Calculated properties

β-PtTi by DFT (PBEsol) -> density of states within about 0.2 eV of the Fermi level 1.393 states/eV per atom, mean Fermi velocity 3.978 10⁵ m/s
PtHfS4 in #115 by TPSS -> density of states within about 0.2 eV of the Fermi level 0.490 states/eV per atom